First-principles data

formula, system, theory, remark, result
"amorphous mixed oxide of indium, gallium and zinc in the atomic proportions 2:1:1", hydroxyl's O at interstitial H (charge +1), r2SCAN ΔSCF, a learned potential made the glass; some sites aren't minima in HSE06; some sites include a lasting rearrangement of the glass, 1σ width of the O 1s core-level shift (CLS) distribution for 33 sites 0.37 eV
"amorphous mixed oxide of indium, gallium and zinc in the atomic proportions 1:3:6", hydroxyl's O at an O vacancy holding two H (charge +2), r2SCAN ΔSCF, a learned potential made the glass; some sites aren't minima in HSE06; some sites include a lasting rearrangement of the glass, 1σ width of the O 1s core-level shift (CLS) distribution for 8 sites 0.43 eV
amorphous In-Ga-Zn oxide (In:Ga:Zn = 1:1:4), hydroxyl's O at interstitial H (charge +1), HSE06 ΔSCF on r2SCAN geometries, a learned potential made the glass; most sites include a lasting rearrangement of the glass, 1σ width of the O 1s core-level shift (CLS) distribution for 23 sites 0.50 eV
"amorphous mixed oxide of indium, gallium and zinc in the atomic proportions 4:2:3", O atom (of those within 4 Å) whose 1s level changes most at interstitial H (charge -1), LAK ΔSCF on r2SCAN geometries, not checked against measurements; a learned potential made the glass; some sites include a lasting rearrangement of the glass; most sites probably have a lower form, 1σ width of the O 1s core-level shift (CLS) distribution for 24 sites 0.45 eV
"amorphous mixed oxide of indium, gallium and zinc in the atomic proportions 1:3:2", O atom (of those within 4 Å) whose 1s level changes most at an O vacancy holding one H (charge -1; with two electrons trapped on metals), HSE06 ΔSCF on r2SCAN geometries, not checked against measurements; a learned potential made the glass; some sites may ionize in a larger cell; some sites aren't minima in HSE06; some sites include a lasting rearrangement of the glass; most sites are probably less stable than at charge +1, 1σ width of the O 1s core-level shift (CLS) distribution for 26 sites 0.43 eV
a-InGaZnO₄ at a low density of 5.53 g/cm³, O atom (of those within 4 Å) whose 1s level changes most at an O vacancy (charge +2), HSE06 ΔSCF on r2SCAN geometries, not checked against measurements; a learned potential made the glass; some sites include a lasting rearrangement of the glass, 1σ width of the O 1s core-level shift (CLS) distribution for 33 sites 0.59 eV